Calculated properties

Within r²SCAN+U+rVV10, Mn4SiO4(TeO3)Br2 (P2_1/m, #11) is found to have a magnetic moment per atom of 0.00 Bohr magnetons per atom.
Silicon dissolved at low concentration in HfTiN2 (P4/mmm, #123) was studied in r2SCAN (remark: it replaces Ti), where its enthalpy of solution at saturation equals 2.67 eV and its ΔV equals -0.9 Å³ per solute atom.
Within r²SCAN with HSE06 band edges, a Sn-for-As substitution in boron subarsenide (B6As) (at the chemical potential limit most favorable to the defect) (remark: further charges may be stable) is found to have a charge-state 0 formation energy (EF at the VB maximum) of 2.29 eV and a charge-state -1 formation energy (EF at the VB maximum) of 3.56 eV.
Within DD-RSH-CAM, a F-for-S substitution in Sc2Se2S (C2/m, #12) is found to have an E(+/0) - E_VBM of 1.79 eV and an E_CBM - E(+/0) of 0.01 eV.